With r2SCAN, we obtain for cubic W3Ni2N in P4132, cubic a crystallographic density Dx of 15.60 g/cm³, an E_compound − E_competing phases of -1 meV atom⁻¹, an atomization energy per atom of 6.52 eV atom⁻¹ and a density of states at the Fermi level of 0.39 per eV per atom.

With r2SCAN+U, we obtain for monoclinic Mg8Mo16O31N in Cm, monoclinic a crystallographic density Dx of 5.50 g/cm³ and an E_compound − E_competing phases of 27 meV atom⁻¹.

Calculations on NaNiVO4 in Imma with r2SCAN yield a crystallographic density Dx of 4.37 g/cm³, an E_compound − E_competing phases of 24 meV atom⁻¹ and an atomization energy per atom of 5.21 eV atom⁻¹.

Calculations on Y6PtCl10 in P-1 with r2SCAN+rVV10 yield a crystallographic density Dx of 3.87 g/cm³, an E_compound − E_competing phases of 9 meV atom⁻¹ and an atomization energy per atom of 4.95 eV atom⁻¹.

Calculations on monoclinic CsZr10O4N8 in P2/m, monoclinic with r2SCAN yield a crystallographic density Dx of 6.30 g/cm³, an atomization energy per atom of 6.95 eV atom⁻¹ and a density of states at the Fermi level of 0.145 per eV per atom.

Calculations on Cd7Zn24GaPTe31 in R3m with HSEsol yield a crystallographic density Dx of 5.75 g/cm³ and an E_compound − E_competing phases of 19 meV atom⁻¹.

With r2SCAN+rVV10, we obtain for KYCd2S4 in R3m a crystallographic density Dx of 3.94 g/cm³, an E_compound − E_competing phases of 15 meV atom⁻¹ and an atomization energy per atom of 4.01 eV atom⁻¹.

With r2SCAN, we obtain for monoclinic LiFe5As4 in C2/m, monoclinic a crystallographic density Dx of 6.58 g/cm³, an atomization energy per atom of 3.82 eV atom⁻¹ and a density of states at the Fermi level of 0.323 per eV per atom.

Calculations on monoclinic Mn3FeAl2Ta2N8 in Pc, monoclinic with r2SCAN yield a crystallographic density Dx of 6.34 g/cm³, an E_compound − E_competing phases of 68 meV atom⁻¹ and an atomization energy per atom of 5.71 eV atom⁻¹.

Calculations on cubic Sc2AuAl3 in P4332, cubic (spin polarization neglected) with r2SCAN yield a crystallographic density Dx of 5.71 g/cm³, an atomization energy per atom of 4.37 eV atom⁻¹ and a density of states at the Fermi level of 0.779 per eV per atom.

With r2SCAN+U, we obtain for monoclinic Fe2Mo3O12 in P21/c, monoclinic a crystallographic density Dx of 3.55 g/cm³ and an E_compound − E_competing phases of -12 meV atom⁻¹.

With r2SCAN, we obtain for monoclinic ordered Ba0.5Ca0.5H2 in P21/m, monoclinic a crystallographic density Dx of 3.33 g/cm³, an E_compound − E_competing phases of 46 meV atom⁻¹ and an atomization energy per atom of 2.85 eV atom⁻¹.

Calculations on trigonal Co3GeSi5 in P3m1, trigonal with r2SCAN yield a crystallographic density Dx of 5.61 g/cm³, an E_compound − E_competing phases of 57 meV atom⁻¹, an atomization energy per atom of 4.92 eV atom⁻¹ and a density of states at the Fermi level of 0.32 per eV per atom.

Calculations on SrTh5Sb3 in I4/mmm with r2SCAN+rVV10 yield a crystallographic density Dx of 9.55 g/cm³, an E_compound − E_competing phases of 47 meV atom⁻¹ and an atomization energy per atom of 5.44 eV atom⁻¹.

Calculations on trigonal MgAl2ON2HF in P-3m1, trigonal with r2SCAN+rVV10 yield a crystallographic density Dx of 2.86 g/cm³, an E_compound − E_competing phases of 89 meV atom⁻¹ and an atomization energy per atom of 5.25 eV atom⁻¹.

Calculations on triclinic KAg23Ni7InF48 in P-1, triclinic with r2SCAN+U yield a crystallographic density Dx of 6.01 g/cm³ and an E_compound − E_competing phases of 23 meV atom⁻¹.

Calculations on orthorhombic AuSbTe in Pnma, orthorhombic with r2SCAN yield a crystallographic density Dx of 8.47 g/cm³, an atomization energy per atom of 2.84 eV atom⁻¹ and a density of states at the Fermi level of 0.218 per eV per atom.

Calculations on rhombohedral Tc3C2 in R-3m, rhombohedral with r2SCAN yield a crystallographic density Dx of 9.86 g/cm³, an E_compound − E_competing phases of 66 meV atom⁻¹, an atomization energy per atom of 6.81 eV atom⁻¹ and a density of states at the Fermi level of 0.33 per eV per atom.

With r2SCAN, we obtain for orthorhombic TaNiGa in Pnma, orthorhombic a crystallographic density Dx of 12.20 g/cm³, an E_compound − E_competing phases of 50 meV atom⁻¹, an atomization energy per atom of 5.50 eV atom⁻¹ and a density of states at the Fermi level of 0.17 per eV per atom.

With r2SCAN-L, we obtain for tetragonal Ru2GaAlGe in I41/amd, tetragonal a crystallographic density Dx of 8.84 g/cm³ and a density of states at the Fermi level of 0.14 per eV per atom.

With r2SCAN+U, we obtain for rhombohedral ZnNiO2 in R-3m, rhombohedral a crystallographic density Dx of 6.86 g/cm³ and an E_compound − E_competing phases of 61 meV atom⁻¹.

With r2SCAN+U, we obtain for monoclinic RbBaBiF6 in Cc, monoclinic a crystallographic density Dx of 5.39 g/cm³ and an E_compound − E_competing phases of 25 meV atom⁻¹.

With HSEsol, we obtain for Cd16PbGe15As32 in P-4 a crystallographic density Dx of 5.72 g/cm³ and an E_compound − E_competing phases of 9 meV atom⁻¹.

As measured, CuI (marshite, F-43m) has a density of 5.67 g/cm³. Calculations on trigonal CuI in P-3m1, trigonal with r2SCAN+D4 yield a crystallographic density Dx of 5.96 g/cm³ and an E_compound − E_competing phases of 18 meV atom⁻¹.